DFT results

With transition-state theory on r2SCAN+rVV10 (no better than guessing on published processes), we obtain for the initial uptake of bis(ethylcyclopentadienyl)ruthenium after the inhibitor acetic acid (100 Pa; a layer with a one-molecule gap in each cell wherever it stays, which leaves SiOCH with none) on bare Co(0001) versus methylated amorphous SiO2 (a model of SiOCH), with 2.8 Si-CH3 and 1.4 OH per nm² (gas-phase precursor at a pressure of 10 Pa) (remark: this method missed its lab check on sticking probabilities; first steps on ideal surfaces, not a film's selectivity; one patch of a glass that a learned potential made; the limits are for a further step that takes 1 s or no time; the slab may have a lower form; this approach missed its lab check on selectivity; uptake on SiOCH may be too high) a lower bound on log10(r_uptake on Co(0001) / r_uptake on SiOCH) at 150 °C of 3.4 and an upper limit of the common logarithm of the uptake rate on Co(0001) divided by that on SiOCH, 150 °C of 7.4.